DFT results

compound & system & theory & remark & ²H NMR quadrupolar coupling parameter C_Q [MHz] & asymmetry parameter η of the electric field gradient tensor \\
\hline
low-density amorphous InGaZnO4 (5.24 g/cm³) & H atom (neighbours In at 1.80 Å (which has 4 O), Zn at 2.17 Å (4 O); nearest O at 2.65 and 2.98 Å) at an O vacancy holding one H (charge +1; as H on metal; the missing O was bonded to 2 In and 2 Zn; nearest metals In at 2.2 Å, Zn at 2.3 Å, Zn at 3.2 Å, In at 3.3 Å and Ga at 3.5 Å) & HSE06 on r2SCAN geometries & such values missed their lab check, which had only other elements; a learned potential made the glass; includes a lasting rearrangement of the glass & 0.045 & 0.26 \\